DFT results

| Crystal | Symmetry | Case | Method | DOS within ~0.4 eV of E_F [states/eV per atom] |
|---|---|---|---|---|
| trigonal C7 Si1 Sn8 | P3m1 | at 2 GPa | r²SCAN+rVV10 | 0.248 |